Computed values

CeB$_4$ (cerium tetraboride) (space group P4/mbm) by PBEsol => base-10 logarithm of the Kondo temperature in K 3.5, probability of the Ce 4f⁰ configuration (Kondo model) 30 %, mean 4f hybridization function Δ(E) between E$_F$ − 3 eV and E$_F$ 176 meV